Calculated properties

Compound & Symmetry & Method & ZnS–HgS mixing energy (F-43m endmembers as reference) [meV per atom] \\
\hline
ZnHgS$_2$ & #115 & WC & 21.50 \\